Computed values

r2SCAN meta-GGA run on magnesium fluorozirconate (MgZrF6) (Cmcm) finished: hole mass in the heaviest direction = 16.48 mₑ, density-of-states mass of the holes = 10.40 mₑ, holes' distance to the next band at their edge = 0.09 eV, holes' least distance to the next band, among the states near their edge = 0.00 eV, distance from the holes' edge to the other spin's = 0.00 eV
r2SCAN meta-GGA run on Ba2AcBiO6 (I4/m) finished: hole mass in the heaviest direction = 1.87 mₑ, density-of-states mass of the holes = 4.05 mₑ, holes' distance to the next band at their edge = 0.17 eV, holes' least distance to the next band, among the states near their edge = 0.09 eV
r2SCAN+rVV10 run on vanadia (V2O5) (C2/m) finished: hole mass in the heaviest direction = 10.91 mₑ, density-of-states mass of the holes = 8.53 mₑ, holes' distance to the next band at their edge = 0.19 eV, holes' least distance to the next band, among the states near their edge = 0.02 eV
r2SCAN+rVV10 run on RbSbTe2 (R-3m) finished: hole mass in the heaviest direction = 11.74 mₑ, density-of-states mass of the holes = 8.05 mₑ, holes' distance to the next band at their edge = 0.84 eV, holes' least distance to the next band, among the states near their edge = 0.47 eV
r2SCAN meta-GGA run on orthorhombic AIS finished: hole mass in the heaviest direction = 1.90 mₑ, density-of-states mass of the holes = 1.36 mₑ, holes' distance to the next band at their edge = 0.07 eV, holes' least distance to the next band, among the states near their edge = 0.00 eV
r2SCAN+D4 run on antimony(III) fluoride (SbF3) (Ama2) finished: hole mass in the heaviest direction = 3.91 mₑ, density-of-states mass of the holes = 3.25 mₑ, holes' distance to the next band at their edge = 0.78 eV, holes' least distance to the next band, among the states near their edge = 0.38 eV
r2SCAN+rVV10 run on Rb2HgTe2 (Ibam) finished: hole mass in the heaviest direction = 2.21 mₑ, density-of-states mass of the holes = 1.78 mₑ, holes' distance to the next band at their edge = 0.03 eV, holes' least distance to the next band, among the states near their edge = 0.01 eV